DFT results

When rock salt burnt lime (Fm3̄m) (-1.5% uniaxial strain along [001]) is calculated with PET-MAD-S 1.6+D3(BJ) (machine-learned potential), the energy relative to the unstrained cell is 2.166 meV/atom and the uniaxial stress, positive in tension is -3.484 GPa.
We ran PET-MAD-S 1.6 (machine-learned potential) on zinc blende cadmium(II) telluride (+2% biaxial strain in the (001) plane, other dimensions held) and found that its energy relative to the unstrained cell is 6.515 meV/atom and its mean in-plane stress, positive in tension is 1.441 GPa.
We ran LDA on α-dilithium oxide (-2% biaxial strain in the (001) plane) and found that its energy relative to the unstrained cell is 5.167 meV/atom and its mean in-plane stress, positive in tension is -5.194 GPa.
We ran CHGNet 0.3.0 (machine-learned potential) on Ti₂AlC MAX phase (P6₃/mmc) (+3% biaxial strain in the (0001) plane, other dimensions held) and found that its energy relative to the unstrained cell is 20.25 meV/atom and its mean in-plane stress, positive in tension is 7.087 GPa.
We ran optB88-vdW on SnSi₃ (Fmm2) (+0.5% biaxial strain in the (001) plane) and found that its energy relative to the unstrained cell is 0.465 meV/atom and its mean in-plane stress, positive in tension is 0.600 GPa.
We ran LDA on Ge₂STe (R3m) (-0.75% biaxial strain in the (0001) plane) and found that its energy relative to the unstrained cell is 0.948 meV/atom and its mean in-plane stress, positive in tension is -0.918 GPa.
We ran SevenNet-l3i5 (machine-learned potential) on YGaN2 (P3m1) (-2% biaxial strain in the (0001) plane) and found that its energy relative to the unstrained cell is 5.731 meV/atom and its mean in-plane stress, positive in tension is -3.138 GPa.
When SiSn (P-6m2) (-0.8% biaxial strain in the (0001) plane) is calculated with PBE+D3(BJ), the energy relative to the unstrained cell is 1.593 meV/atom and the mean in-plane stress, positive in tension is -1.188 GPa.
When barium hydride nitride (R3̄m) (+1% biaxial strain in the (0001) plane) is calculated with RPBE, the energy relative to the unstrained cell is 1.325 meV/atom and the mean in-plane stress, positive in tension is 0.808 GPa.
When tetragonal barium dioxide (+2.4% biaxial strain in the (001) plane) is calculated with r2SCAN, the energy relative to the unstrained cell is 9.436 meV/atom and the mean in-plane stress, positive in tension is 3.863 GPa.
We ran PBE+D3(BJ) on strontiofluorite (strontium difluoride) (-1.6% biaxial strain in the (001) plane) and found that its energy relative to the unstrained cell is 3.703 meV/atom and its mean in-plane stress, positive in tension is -2.189 GPa.
When 2H-SnS2 (P-3m1) (+1.5% biaxial strain in the (0001) plane) is calculated with MACE-MPA-0+D3(BJ) (machine-learned potential), the energy relative to the unstrained cell is 5.414 meV/atom and the mean in-plane stress, positive in tension is 2.514 GPa.
When L12 TiPd₃ (Pm3̄m) (+1.6% uniaxial strain along [001]) is calculated with SevenNet-0 (machine-learned potential), the energy relative to the unstrained cell is 1.197 meV/atom and the uniaxial stress, positive in tension is 1.597 GPa.
When rock salt lithium fluoride (+1% biaxial strain in the (111) plane) is calculated with PET-OMat-S (machine-learned potential), the energy relative to the unstrained cell is 0.730 meV/atom and the mean in-plane stress, positive in tension is 1.397 GPa.
We ran revPBE+D3(BJ) on GaAlN₂ (P4/mmm) (+1.5% uniaxial strain along [110], other dimensions held) and found that its energy relative to the unstrained cell is 2.475 meV/atom and its uniaxial stress, positive in tension is 5.805 GPa.
When calcite-type cadmium(II) carbonate (-0.75% uniaxial strain along [0001]) is calculated with optB88-vdW, the energy relative to the unstrained cell is 0.122 meV/atom and the uniaxial stress, positive in tension is -0.449 GPa.
We ran PET-MAD-S 1.6+D3(BJ) (machine-learned potential) on hexagonal indium mononitride (+1.5% biaxial strain in the (0001) plane) and found that its energy relative to the unstrained cell is 5.418 meV/atom and its mean in-plane stress, positive in tension is 3.678 GPa.
When zinc blende aluminum monophosphide (F4̄3m) (+2.4% biaxial strain in the (001) plane) is calculated with r2SCAN, the energy relative to the unstrained cell is 9.646 meV/atom and the mean in-plane stress, positive in tension is 3.122 GPa.
We ran PBEsol on lithium nitrate (R3̄c) (+0.8% biaxial strain in the (0001) plane) and found that its energy relative to the unstrained cell is 0.157 meV/atom and its mean in-plane stress, positive in tension is 0.971 GPa.
We ran Tersoff (force field) on zinc-blende GaAs (F-43m) (+3% biaxial strain in the (001) plane) and found that its energy relative to the unstrained cell is 15.80 meV/atom and its mean in-plane stress, positive in tension is 3.569 GPa.
When CaF2-type cobalt disilicide (-2% uniaxial strain along [001]) is calculated with PET-OMat-S (machine-learned potential), the energy relative to the unstrained cell is 3.049 meV/atom and the uniaxial stress, positive in tension is -3.830 GPa.
We ran Tersoff (force field) on B4 zinc monoxide (-0.5% biaxial strain in the (0001) plane) and found that its energy relative to the unstrained cell is 0.408 meV/atom and its mean in-plane stress, positive in tension is -1.116 GPa.
When α-quartz SiO2 (P3121) (+3% biaxial strain in the (0001) plane, other dimensions held) is calculated with non-SCC DFTB (tight binding), the energy relative to the unstrained cell is 4.988 meV/atom and the mean in-plane stress, positive in tension is 2.059 GPa.
When cubic boron monoarsenide (+1.2% biaxial strain in the (111) plane) is calculated with PET-OMAD-S (machine-learned potential), the energy relative to the unstrained cell is 4.101 meV/atom and the mean in-plane stress, positive in tension is 3.892 GPa.